Simulation summary

At the HSE06 level, the (100) face of La2Ni2Ga [#65] (5.9 Å thick layer) shows a work function φ of 3.26 eV.

According to rVV10, a neutral Te vacancy in ZnTe [P-3m1] (36-atom cell, Zn-rich) has an energy of formation of 1.30 eV.